{"formula": "cadmium zinc oxide CdZnO₂", "sg": "P3m1", "xc": "DFT (PBEsol)", "lattice constant a [Å]": 3.379, "lattice constant c [Å]": 5.636}
{"formula": "SnGeSi₂O₈", "sg": "Cmmm", "case": "Bi dopant on a Ge site, 1 of 4 replaced", "xc": "DFT (PBEsol)", "maximum spin magnetic moment on a single atom [μB]": 0.204}